DFT results

We ran DD-PBE0 on HSE06 geometries on a Ti–F defect pair (Ti_Zr–F_O) in monoclinic ZrO2 (charge -1, spin 1, on the O site with 3 Zr at a mean 2.09 Å, about C1 symmetry, nucleus: Zr with 7 O at 2.09 to 2.27 Å, 3.28 Å from the atom with the most spin) (remark: hardly checked against measurements for such a metal; the isotropic part is numerically unsure by about 3 MHz; the isotropic part lacks core polarization) and found that its ⁹¹Zr Fermi contact term A_iso is 1.86 MHz.
We ran DD-PBE0 on HSE06 geometries on a W–N defect pair (W_Hf–N_O) in ordered Hf0.5Zr0.5O2 [No. 7] (polar orthorhombic phase, Hf and Zr in alternate (001) planes, charge -1, spin 1, on the O site with 2 Hf and 2 Zr at a mean 2.19 Å, about C1 symmetry, nucleus: Zr with 6 O at 2.11 to 2.33 Å and 1 N at 2.18 Å, 3.35 Å from the atom with the most spin) (remark: hardly checked against measurements for such a metal; the isotropic part is numerically unsure by about 3 MHz; the isotropic part lacks core polarization) and found that its ⁹¹Zr Fermi contact term A_iso is -8.26 MHz.